crystal, case, method, remark, initial-state part of the Zr 3d shift (relative to Zr on Y's site at charge +1) [eV]
cubic Y2O3, "F substitutional on O paired with a Zr substitutional on Y (FO–ZrY), charge -2, on the Y site with 6 O at 2.25 to 2.33 Å, atom: Zr with 5 O at 2.09 to 2.86 Å, part of the defect", r2SCAN ΔSCF, "such values missed their lab check, which had only other elements; the ground state's spin is unsure", -1.86